Computed values

[transition-state theory on HSE06-D3(BJ)//r²SCAN+rVV10] a-HfO2 slab with 6.7 surface OH per nm², reaction [C5HF6O2]* + HfCp(NMe2)3 → NMe2* + [C5HF6O2]Hf(C5H5)(NMe2)2* (HfCp(NMe2)3 = (cyclopentadienyl)tris(dimethylamido)hafnium) at a full inhibitor layer of hexafluoroacetylacetone (enol) (bound by Hhfac + OH* → C5HO2F6* + H2O; 2.5 per nm²), at a gas pressure of 10 Pa, in a 1.19 nm² simulation cell (remark: not checked against measurements; from a constrained structure, not a true saddle; one patch of a glass that a learned potential made; the final products' energy is unknown; with estimated vibrations): lg(r_net / s⁻¹) per site, competing pathways excluded, T = 150 °C = -56.1, lg(r_net / s⁻¹) per site, competing pathways excluded, T = 250 °C = -46.8, lg(r_net / s⁻¹) per site, competing pathways excluded, T = 350 °C = -40.4
[binary-encounter-Bethe (BEB) theory on Hartree-Fock orbitals with an ωB97M-V threshold] gaseous TeH(CF3), name: hydrido(trifluoromethyl)tellurium (remark: not checked against measurements): σ_max (total electron-impact ionization) = 8.76 Å², peak position of the electron-impact ionization cross section = 86 eV